First-principles data

With optB88-vdW, we obtain for NbW3S6Se2 (P3m1) an electronic density of states near the Fermi level (within about 0.4 eV) of 0.208 states/eV per atom.